Compound  Space group  Case  Theory  Remark  Surface formation energy [J m-2]  experiment
TaSi₃C₂Ge₂  P3m1, trigonal  (11-20) slab, 6.7 Å thick  MACE-MPA-0 (machine-learned potential)  -  0.92  -
NiPdGeSi  Pmn2₁, orthorhombic  (100) slab, 5.1 Å thick  r²SCAN  doubtful: it includes the strain energy of another functional's geometry  1.44  -
GeSiO4  C2221  (110) surface, 10.2 Å film  vdW-DF2  doubtful: it includes the strain energy of another functional's geometry  1.19  -
ordered Ga₀.₇₅Al₀.₂₅As  R3m, rhombohedral  (11-20) slab, 8.0 Å thick  DFT-LDA  doubtful: it includes the strain energy of another functional's geometry  0.83  -
zinc-blende GaAs  F-43m  (110) surface, 22.0 Å film  SCAN  doubtful: it includes the strain energy of another functional's geometry  0.72  surface energy 0.73 J/m² (single crystal, (110) face, indentation bend fracture)
NaFeAs  P4/nmm  (100) surface, 3.9 Å film  MACE-MPA-0 (machine-learned potential)  -  0.73  -
MoW₂  P-3m1, trigonal  (10-10) slab, 15.4 Å thick  DFT-LDA  -  3.73  -
MoHfAs₂  Imm2, orthorhombic  (010) slab, 7.1 Å thick  r²SCAN  doubtful: it includes the strain energy of another functional's geometry  1.82  -